According to HSE06-D3(BJ)//r2SCAN+rVV10 with a CCSD(T) cluster correction, the reaction Si-O-H* + AlMe3 → Si-O-AlMe2* + CH4 (next cycle's ligand exchange; following O-H* + SiCl4 → O-SiCl3* + HCl and then O-SiCl3* + H2O → O-SiCl2(OH)* + HCl and then O-SiCl2(OH)* + H2O → O-SiCl(OH)2* + HCl and then O-SiCl(OH)2* + H2O → O-Si(OH)3* + HCl; the grafted Si is bonded to one O of the surface) on α-cristobalite SiO2(101) with 4.9 single silanols per nm² (1.63 nm² cell) (remark: r2SCAN+rVV10 missed its lab check on barriers) has a reaction barrier with respect to the adsorbed initial state of 0.67 eV, a relative energy of the TS (separated reactants = 0) of -0.54 eV and an E_a,rev (from adsorbed products) of 1.76 eV.
According to rev-vdW-DF2, inward hopping of S at the Ir (111) facet (1.7 S atoms/nm², from the lowest-energy site within 2.15 Å below the surface to the lowest-energy site at a depth of 2.15–4.3 Å) (remark: not checked against measurements; metastable, as a structure with a displaced host atom lies lower; the saddle leads to a state with a displaced host atom; not the effective barrier, as the route passes a lower minimum that would trap the atom) has a saddle-point energy relative to the initial site, ZPE not included of 2.68 eV.
At the r2SCAN level, an O atom (bonded to 4 Zn; 3.35 Å from the defect) at an O vacancy (charge 0; the missing O was bonded to 4 Zn; nearest metals Zn at 1.6 Å, Zn at 1.7 Å, Zn at 1.7 Å, Zn at 2.0 Å and Zn at 3.1 Å) in amorphous oxide of Ga and Zn in the atomic ratio 1:5 (remark: not checked against measurements; a learned potential made the glass; with the core hole its sign may differ) shows an initial-state O 1s core-level binding energy shift relative to the O average in the defect-free film of -0.45 eV and an O 1s binding energy shift without final-state effects, relative to the same atom in the absence of the defect of 0.11 eV.
According to r2SCAN+rVV10, the band of the bend of CH bonded to two C and Pt (the 2nd highest in wavenumber of 7 such; one mode per cell) at the reacting site after the step Pt(MeCp)Me3 → Pt(MeCp)Me2* + Me* on Ru(0001) covered by a quarter monolayer of hcp-hollow O in a (2×2) structure (in-plane cell area of 1.0 nm²) (remark: not checked against measurements; the product may have lower forms) has an IR band intensity per simulation cell (electric field along the surface normal) of 0.0 km/mol.
At the ωB97M-V/SMD//B3LYP-D4 level, In–As oxidation by H2O2(aq) in InAs modeled as the In(OH)2(H2O)-AsH2 cluster (4 additional explicit water molecules, 1 M etchant, stepwise oxidation) (remark: this method missed its lab check; probably too high, as this functional overestimates saddles with a long O-O bond; includes the metal's uptake of water; the metal may hold too few waters) shows a Gibbs energy of the first transition state relative to the separated reactants, As-O forms, O-O breaks and 2 H transfers, 25 °C of 102.8 kJ/mol.
According to RPBE, a Ga DB (As_2O back-bonded) near Al2O3/In0.5Ga0.5As(001) with cation termination (0.5 Å into the In0.5Ga0.5As from interface 1, the upper cation-terminated (001) face of In0.5Ga0.5As against Al2O3, total charge 0, reaction: Ga-H + H2O → Ga-OH + H2) (remark: one path at one site in one model; not checked against measurements) has a ΔE_IS relative to a lone neutral passivated DB and H2O gas of 0.22 eV and an E_TS − [E(neutral passivated site) + E(H2O, gas)] of 1.31 eV.
At the HSE06 level, the point defect Sc(Hf) in zircon-type HfSiO4 (spin state with total moment 2 μB for defect charge +1 and 1 μB for defect charge 0) (remark: the same atoms are lower as another defect; a real capture probably passes through an excited state; from an extrapolated curve; such barriers missed their lab check, and real ones can be far lower) shows an E_b,p (classical, CC diagram, q = 0 before capture) of 0.19 eV and an E_b (Marcus), hole capture, q = 0 of 0.20 eV.
According to r2SCAN, the Al(Hf)–Ta(Hf) pair in monoclinic HfO2 (P2_1/c, #14) (net charge 0 e) (remark: such values missed their lab check, which had only other elements) has an initial-state Hf 4f core-level shift ΔE_B with respect to the perfect crystal for the atom at 3.1 Å from the defect centre of 0.25 eV and an initial-state Hf 4f core-level shift ΔE_B with respect to the perfect crystal for the atom at 4.3 Å from the defect centre of -0.13 eV.
At the PBEsol on r2SCAN geometries level, Sb_i in amorphous Ti35Al15N50 (seeded in the largest open-volume sites and relaxed, site-averaged) (remark: not checked against measurements; a learned potential made the glass) shows a solution energy referenced to bulk Sb of 1.51 eV.
According to r2SCAN on r2SCAN+rVV10 geometries, a vacuum-separated Hf0.5Zr0.5O2 (011) slab containing 8 cation planes and constructed from the non-centrosymmetric orthorhombic structure (space group Pca2_1) (polarized along c, alternating planes of hafnium and zirconium, ion pairs added at 1 per 37 Å², Cl⁻ on the positive face and H⁺ on the negative face) (remark: not checked against measurements; the bare film is only metastable) has an energy of reaction of the pristine film with HCl, per charge pair formed on its faces (negative if exothermic) of -3.207 eV.
At the ωB97M-V/SMD//B3LYP-D4 level, acid-mediated (H3O⁺) hydrolytic scission of the Si–O bond in aqueous SiF3-OHf(OH)3 (a molecular model of hafnium silicate) (3 extra explicit H2O, [etchant] = 1 M, associative pathway) (remark: this method missed its lab check; includes the metal's uptake of water; the metal may hold too few waters; forms with a further bridge, which can be much lower, were left out) shows an electronic energy change from the isolated reactants to the product complex of -131.4 kJ/mol.
According to RPBE//rev-vdW-DF2, the reaction Rh(hfac)(CO)2(g) + 5/2 H2(g) + 5 O2(g) → Rh(s) + 7 CO2(g) + 6 HF(g) (hfac: hexafluoroacetylacetonate) (remark: this method missed its lab check, putting depositions too far uphill) has an E_elec(products) − E_elec(reactants) of -25.01 eV, a free energy change of the reaction at 200 °C, 1 bar of each gas of -27.75 eV, a free energy change of the reaction at 300 °C, 1 bar of each gas of -28.38 eV and a free energy change of the reaction at 400 °C, 1 bar of each gas of -29.01 eV.